Calculated properties

trigonal Hf1 Pt1 Se4 [P-3m1, trigonal], Pt-site La, 1 in 4 by r²SCAN+rVV10 (remark: doubtful: it includes the strain energy of another functional's geometry) -> substitutional energy -2.2 eV
O1-NiO2 [P-3m1, trigonal], Ni-site Co, under -0.5% of biaxial strain in the (0001) plane, 1 in 9 by PBE+D3(BJ) -> substitutional energy -0.5 eV
trigonal S4 Se2 Sn3 [P-3m1, trigonal], Sn-site Ga (next to 6 S), 1 in 12 by DFT-LDA (remark: doubtful: it includes the strain energy of another functional's geometry) -> substitutional energy 0.6 eV
trigonal B1 C1 Mo4 P2 [P-3m1, trigonal], P-site As, 1 in 8 by GGA-PBEsol (remark: doubtful: it includes the strain energy of another functional's geometry) -> substitutional energy 0.6 eV
orthorhombic Si8 Ta1 Ti3 [C222, orthorhombic], Ti-site Hf (site 2 of 2), 1 in 6 by r2SCAN meta-GGA (remark: doubtful: it includes the strain energy of another functional's geometry) -> substitutional energy 0.3 eV
tetragonal Ca1 Pd2 Si2 [I4/mmm, tetragonal], Si-site Ge, 1 in 10 by WC (remark: doubtful: it includes the strain energy of another functional's geometry) -> substitutional energy 0.2 eV
cubic Cd1 Cu2 Zr1 [Fm-3m, cubic], Cu-site Zn, 1 in 16 by GGA-PBE -> substitutional energy 0.0 eV
Zn2SiO4-II, Si-site Sn, 1 in 4 by GGA-PBEsol -> substitutional energy 4.6 eV
tetragonal Cd2 Se1 Te1 [P-4m2, tetragonal], Se-site As, 1 in 8 by GGA-PBE -> substitutional energy 1.8 eV
CsCl-type SiCo [Pm-3m], Li substituting for Co, 1 in 16 by GGA-PBE -> substitutional energy 1.0 eV
rhombohedral Cd1 Mg1 S1 Se1 [R3m, rhombohedral], S-site P, 1 in 7 by PET-OMat-S (machine-learned potential) -> substitutional energy 2.1 eV
trigonal Al1 As2 Ga5 N4 [P3m1, trigonal], N-site Se (site 2 of 4), 1 in 12 by LAK (remark: doubtful: it includes the strain energy of another functional's geometry) -> substitutional energy 0.5 eV
ilmenite-type ZnGeO3 [R-3], Mg substituting for Zn, 1 in 8 by PET-OMat-S+D3(BJ) (machine-learned potential) -> substitutional energy -3.0 eV
orthorhombic Ag6 Al1 Sn1 [Pmm2, orthorhombic], Ag-site Cu (site 4 of 4), 1 in 24 by GGA-PBE -> substitutional energy 0.2 eV
triclinic Mo1 Se4 W1 [P-1, triclinic], Mo-site Sb, 1 in 4 by GGA-PBE (remark: doubtful: it includes the strain energy of another functional's geometry) -> substitutional energy 4.6 eV
rhombohedral Au1 Na3 S2 [R-3c, rhombohedral], Au-site Zn, 1 in 4 by GGA-PBE (remark: doubtful: it includes the strain energy of another functional's geometry) -> substitutional energy 1.4 eV
rhombohedral S8 Sn3 Zr1 [R-3m, rhombohedral], S-site Se (next to 3 Sn), 1 in 16 by GGA-PBE (remark: doubtful: it includes the strain energy of another functional's geometry) -> substitutional energy 0.0 eV
monoclinic C6 Hf1 Si5 [Pm, monoclinic], C-site B (site 2 of 6), 1 in 12 by r2SCAN meta-GGA -> substitutional energy 2.0 eV
In2GaSb3 [Pm], Ge substituting for Sb (site 2 of 6), 1 in 12 by PET-OMAD-S (machine-learned potential) -> substitutional energy 0.6 eV
rhombohedral In2 P1 Sb1 [R3m, rhombohedral], Sb-site Sn, 1 in 7 by MACE-MPA-0 (machine-learned potential) -> substitutional energy 0.4 eV
orthorhombic Mo1 W1 [Pmm2, orthorhombic], W-site vanadium (site 3 of 4), 1 in 16 by SevenNet-0 (machine-learned potential) -> substitutional energy -0.5 eV
α-WO3 [P4/nmm, tetragonal], W-site Ta, under -1% of biaxial strain in the (001) plane, 1 in 8 by PET-OMAD-S (machine-learned potential) -> substitutional energy -0.8 eV
TiO2 (anatase), O-site F, under +2.4% of biaxial strain in the (001) plane, 1 in 20 by GGA-PBEsol (remark: doubtful: it includes the strain energy of another functional's geometry) -> substitutional energy -0.6 eV
monoclinic Pt1 Se4 Sn1 [P2/m, monoclinic], Se-site Sb (next to 1 Pt and 2 Sn), 1 in 16 by rev-vdW-DF2 -> substitutional energy 0.9 eV